An O atom (bonded to 2 In and 1 Ga; 2.19 Å from the defect) at an O vacancy holding one H (charge -1; as H on metal; the missing O was bonded to 4 In; nearest metals In at 2.0 Å, In at 2.1 Å, In at 2.2 Å, In at 2.8 Å and Ga at 3.3 Å) in amorphous In-Ga oxide (In:Ga = 1:2) was studied in LAK on r2SCAN geometries (remark: such values missed their lab check; a learned potential made the glass; metals trap two of the electrons, and in HSE06 such forms are almost never as stable as charge +1), where its ¹⁷O quadrupolar coupling constant C_Q equals 4.88 MHz.
Os on Si's site in alpha-quartz SiO2 (P3221) (net spin 0 μB at charge 0 and 1 μB at charge -1, in a metastable form at charge -1) was studied in HISS + one-dimensional multiphonon theory with HSE06 coupling (remark: the spin is unsure; a lower electronic state was found; the carrier changes its orbital on the way; a real capture probably passes through an excited state; from an extrapolated curve; depends on where the coupling is taken; such values missed their lab check badly, and real capture can be far faster), where its electron capture cross section by direct multiphonon emission at 300 K for the defect in charge state 0 equals 2.5e-18 cm².
a free-standing (110) slab of tetragonal (P42/nmc) ZrO₂ with 6 cation layers (Miller indices referred to a 3.6 × 3.6 × 5.2 Å cell, 1 HCl adsorbed per 26 Å² surface cell on each side) was studied in r2SCAN+rVV10 (remark: not checked against measurements; the film left that phase as it relaxed, and what it became depends on the search), where its avg. cation Bader charge, cation layer no. 1 from surface, avg. of both faces equals 2.62 e, its avg. cation Bader charge, cation layer no. 2 from surface, avg. of both faces equals 2.67 e and its avg. cation Bader charge, cation layer no. 3 from surface, avg. of both faces equals 2.67 e.
Within r2SCAN meta-GGA, an O vacancy holding one H (charge 0; as H on metal; the missing O was bonded to 1 Ga and 3 Zn; nearest metals Zn at 2.0 Å, Zn at 2.0 Å, Ga at 2.0 Å, Zn at 2.1 Å and Zn at 3.6 Å) in amorphous GaZnO_x (Ga/Zn = 1/1) (remark: not checked against measurements; a learned potential made the glass; this form is never the stable one in HSE06) is found to have an rms width of the whole ESR spectrum from In, Ga and H hyperfine coupling of 78.3 mT, a second-moment width √M2 of the full In, Ga and H ESR hyperfine envelope omitting the nucleus with the largest share of M2 of 5.2 mT and a spin participation number divided by the number of atoms in the cell (N ≈ 160) of 0.042.
Within r2SCAN meta-GGA, ytterbium-doped wurtzite GaN (8.33% of cation sites) (zero stress, one Ga₄₄Yb₄N₄₈ SQS supercell, coherent switching path through the planar layered-hexagonal structure) (remark: not checked against measurements) is found to have a ΔEsw (switching barrier) of 422.3 meV per formula unit, an energy difference between the reversed and initial states at fixed dopant positions of 0.2 meV per formula unit and a c-axis spontaneous polarization, half the polarization change on switching of 127.7 μC cm⁻².
Within HSE06 (relaxed in HSE06), interstitial O in amorphous In-Ga oxide (In:Ga = 2:1) (at a site where it rests at charge 0 as a peroxide ion, with O bonded to In at 2.10 Å, In at 2.12 Å, and O bonded to In at 2.27 Å, In at 2.33 Å, Fermi level at the conduction band minimum, against ½O2) (remark: a learned potential made the glass; not checked against measurements, and a related check on crystals missed; one site in one model) is found to have an energy required to form the defect in charge state 0 of 1.22 eV, an energy required to form the defect in charge state -1 of 0.89 eV and an energy required to form the defect in charge state -2 of -0.42 eV.
Within ωB97M-V//ωB97X-D3(BJ), gaseous Ge(OH)(dmamp) (name: (1-dimethylamino-2-methyl-2-propoxo)(hydroxo)germanium) is found to have a contribution of germanium 4p atomic orbitals to the molecular orbital that loses an electron on vertical ionization of 30 %, a contribution of oxygen 2p atomic orbitals to the molecular orbital that loses an electron on vertical ionization of 27 %, a contribution of germanium 4s atomic orbitals to the molecular orbital that loses an electron on vertical ionization of 27 %, a contribution of carbon 2p atomic orbitals to the molecular orbital that loses an electron on vertical ionization of 6 %, a contribution of nitrogen 2p atomic orbitals to the molecular orbital that loses an electron on vertical ionization of 5 % and a √⟨r²⟩ of the orbital emptied upon vertical ionization of 1.9 Å.
Within transition-state theory on rev-vdW-DF2//r2SCAN+rVV10, the reaction RuCp2 → C10H9Ru* + H* (by C-H scission; RuCp2 = bis(cyclopentadienyl)ruthenium) at a full inhibitor layer of trimethoxy(propyl)silane (bound by Si(nPr)(OMe)3 → SiC6H15O3* + ½ H2; 1.9 per nm²) on bare Ru(0001) surface (cell footprint 1.57 nm², gas pressure set to 10 Pa) (remark: not checked against measurements; assumes that the H is carried off; the inhibitors move aside, over an unknown barrier; with estimated vibrations) is found to have a log10 of the net turnover frequency in s⁻¹ at 150 °C, neglecting competing reactions of -5.5, a log10 of the net turnover frequency in s⁻¹ at 250 °C, neglecting competing reactions of -4.5 and a log10 of the net turnover frequency in s⁻¹ at 350 °C, neglecting competing reactions of -3.8.
gaseous IrCl3Br⁺ (cation of: bromotrichloroiridium) was studied in ωB97M-V//ωB97X-D3(BJ), where its ground-state spin multiplicity (2S + 1) equals 1.
The etch step *WCl3 + *Cl → WCl4(g) (the W is an adatom, and takes Cl from the terrace) on W(110) + 5.3 Cl nm⁻² (terrace) (1.13 nm² supercell) was studied in r2SCAN+rVV10 (remark: not checked against measurements), where its activation energy from the initial state equals 0.67 eV and its activation energy of the reverse reaction, measured from the adsorbed products equals 0.13 eV.
An In atom (neighbours O at 2.15, 2.16, 2.17, 2.30 and 2.31 Å; H at 1.85 Å; nearest metal Ga at 3.12 Å; 1.85 Å from the defect) at an O vacancy holding two H (charge 0; as two H on metals; the missing O was bonded to 4 In; nearest metals In at 2.1 Å, In at 2.2 Å, In at 2.6 Å, In at 2.6 Å and In at 3.3 Å) in amorphous In-Ga-Zn oxide (In:Ga:Zn = 4:2:3) was studied in r2SCAN ΔSCF (remark: not checked against measurements; a learned potential made the glass), where its ΔEB(In 3d) with respect to the pristine-film In average equals 0.06 eV.
Within PBE0-D3(BJ) on r2SCAN+rVV10 geometries, the reaction Ta-O + HF → Ta-F + H-O of one molecule with one Ta-O bond in a-Ta₂O₅ (single site chosen for a low-energy product: bond length 1.89 Å, Ta under attack with 6 O neighbors, departing O with 2 Ta neighbors and a bond angle of 151°) (remark: a learned potential made the glass) is found to have a calculated Γ-point band gap of the cell before the molecule is introduced of 5.48 eV.
bulk α-PbO2-type (Pbcn) SnO2 was studied in PBEsol on r2SCAN+rVV10 geometries (remark: not checked against measurements), where its energy with the rutile-structured bulk (P42/mnm) taken as zero equals 42.4 meV per cation.
Within LC-ωPBE-D3(BJ)/SMD//B3LYP-D4, Ge–Si bond cleavage in GeH₃-SiH₃ (a cluster model of SiGe) by OH⁻ in aqueous solution (3 additional explicit water molecules, 1 M etchant, direct pathway without adduct formation) (remark: this method missed its lab check) is found to have a G(reactant complex) − G(separated reactants) at 25 °C of 31.2 kJ/mol, a Gibbs energy at 25 °C of transition state 1 (Ge–O formation with Ge–Si scission) with respect to the infinitely separated reactants of 128.0 kJ/mol, a Gibbs energy with respect to the infinitely separated reactants of the intermediate with the bond cleaved and a new group attached to the centre at 25 °C of 118.1 kJ/mol, a G(TS2) − G(separated reactants) for H transfer at 25 °C of 121.3 kJ/mol and a Gibbs free energy of the product complex relative to the separated reactants at 25 °C of 24.0 kJ/mol.
Within r2SCAN+rVV10, NH3 adsorbed on a full inhibitor layer of aniline (bound by aniline → C6H6N* + ½ H2; 5.4 per nm²) on bare Cu(111) (1.48 nm² cell) (remark: the reference surface relaxed to a lower form) is found to have a difference in cell dipole moment, after minus before adsorption (positive if its positive end points outward) of 0.10 e Å, a change in work function upon adsorption of -0.13 eV, a zero-point energy correction to the adsorption energy of 0.16 eV and an entropy of adsorption in the harmonic approximation at 250 °C and 1 bar of -163 J/(mol K).
CaPtIn (Pnma, #62) (r2SCAN cell and atomic positions, with c > a > b) was studied in r2SCAN with spin–orbit coupling + Boltzmann transport with a constant relaxation time (remark: the same calculation in r2SCAN missed its lab check on Hall coefficients for a constant mean free path; so anisotropic that a polycrystal's value can lie far from the mean), where its weak-field ordinary Hall coefficient at 295 K with the magnetic field along the a axis equals 6.00 ×10⁻¹⁰ m³/C, its initial slope dρ_H/dB of the ordinary Hall resistivity for B ∥ b at 295 K (negative if electron-like) equals -0.339 ×10⁻¹⁰ m³/C, its initial slope dρ_H/dB of the ordinary Hall resistivity at 295 K for B ∥ c (negative if electron-like) equals 3.47 ×10⁻¹⁰ m³/C and its low-field ordinary Hall constant at 295 K, averaged over field directions (positive if hole-like) equals 3.04 ×10⁻¹⁰ m³/C.